Computed values

| compound | symmetry | case | method | remark | result |
|---|---|---|---|---|---|
| (001)-oriented cubic AsBaCu surface | P2_13, No. 198 | 6.6 Å film | HSEsol | - | ionization energy 3.14 eV |
| trigonal BiCdCl6K | P312, No. 149 | - | DFT-r2SCAN | - | V/N 31.5 Å³/atom |
| hexagonal As3Ca5 | P6_3/mcm, No. 193 | Ta_Ca center (14-fold site), 1 in 20 | vdW-DF-cx | - | average DOS within approximately ±0.4 eV of the Fermi level 0.407 states/eV per atom |
| (001)-oriented CaGeO3 perovskite surface | Pnma, No. 62 | 10.5 Å film | vdW-DF | doubtful: it includes the strain energy of another functional's geometry | γ_surf 1.02 J/m^2 |
| CsCl-type CoTi | - | Lu_Ti center, 1 in 16 | DFT-r2SCAN | - | a 3.007 Å; average distance from the dopant site to its 8 nearest neighbors 2.700 Å; relative change in volume per atom 1.959 % |
| (010)-oriented monoclinic ClCsHORb surface | Cm, No. 8 | 10.8 Å film | DFT-r2SCAN | - | ionization energy 4.08 eV |
| Co4Pt3Ni | Immm | (010) surface, 3.7 Å film | DFT-HSE06 | - | net magnetic moment μ 1.37 Bohr magnetons per atom |
| ordered WSe0.5Te1.5 | - | Te_Se^× center in a sheet, 36-atom cell | DFT (LDA) | doubtful | work function Φ 4.68 eV |
| cubic AlFe2Mn | Fm-3m, No. 225 | Ti_Mn center, 1 in 8 | DFT-r2SCAN | not the ground state; doubtful | a 5.855 Å; average distance from the dopant site to its 8 nearest neighbors 2.541 Å; relative change in volume per atom 0.710 % |
| MoNb4 | - | (110) thin film, about 10 Å thick ({310} on the underlying cubic axes) | DFT-PBEsol | - | work function Φ 3.78 eV |
| RhSi2 | C2/m | Pt substituting for Rh, 1 in 12 | DFT-PBEsol | doubtful | average DOS within approximately ±0.4 eV of the Fermi level 0.245 states/eV per atom |
| monoclinic CaGa2La2Ni4 | C2/m, No. 12 | - | PET-OMat-S (machine-learned potential) | - | V/N 19.5 Å³/atom |
| cubic BaLi3Nb4O12 | Im-3, No. 204 | V_O^× center, 40-atom cell, from the pure elements | DFT-PBEsol | - | formation enthalpy 6.02 eV |
| tetragonal F4KNaO2W | P4/nmm, No. 129 | - | DFT-HSE06 | - | calculated maximum gap around the Fermi energy 4.087 eV; calculated HOMO-LUMO energy gap ΔEHL 4.087 eV |
| cubic Pd7Ru | Fm-3m, No. 225 | V_Ru^× center, 32-atom cell, Ru-rich | DFT-r2SCAN | doubtful | formation enthalpy 0.29 eV |
| monoclinic C7Nb2STa8 | Cc, No. 9 | far pair | DFT-r2SCAN | - | average DOS within approximately ±0.4 eV of the Fermi level 0.344 states/eV per atom; E_int of the pair (< 0 for attraction) -0.382 eV |
| tetragonal Co5Fe2Ti | I4/mmm, No. 139 | - | PET-OMat-S (machine-learned potential) | - | V/N 11.7 Å³/atom |
| rhombohedral AgCo2Cu4 | R3m, No. 160 | - | EAM (force field) | - | bulk modulus K 126 GPa |
| Cd2SiGeP2As2 | P1 | - | DFT-r2SCAN | - | V/N 23.2 Å³/atom |
| FeCo3Si4 | R3 | neutral Si-on-Fe antisite, 32-atom cell, from the pure elements | DFT-PBEsol | - | formation enthalpy 2.31 eV |
| monoclinic CuIn3 | P2_1/m, No. 11 | - | r2SCAN+D4 | - | heat of formation 0.02 eV atom⁻¹ |
| tetragonal F2MnSr2Te2 | P-4m2, No. 115 | Cr_Mn center, 1 in 4 | DFT-r2SCAN | - | substitution energy 1.24 eV |
| URh2Ge2 | P4/nmm | (100) surface, 4.1 Å film | DFT-PBEsol | not the ground state | work function Φ 3.74 eV |
| Ba2Zr3O8 | C2/m | neutral O vacancy (site 1 of 3), 26-atom cell, from the pure elements | SevenNet-0 (machine-learned potential) | - | formation enthalpy 6.17 eV |